r²SCAN run on cadmium germanium diarsenide (Ama2) finished: calculated density = 5.405 g cm⁻³, average nearest-neighbor distance ⟨dNN⟩ = 2.474 Å, lattice parameter along the a axis = 8.421 Å, b lattice parameter = 8.428 Å, unit cell dimension c = 11.60 Å, average Ge-site bond length (4 nearest neighbors) = 2.500 Å [observed: CdGeAs2 (chalcopyrite, I-42d): density 5.6 g/cm³ (pycnometric)]
r²SCAN run on ordered Al₀.₅Ga₁.₅NAs (R3m) finished: calculated density = 5.152 g cm⁻³, average nearest-neighbor distance ⟨dNN⟩ = 2.076 Å, lattice parameter along the a axis = 3.593 Å, unit cell dimension c = 35.80 Å, average N-site bond length (4 nearest neighbors) = 2.087 Å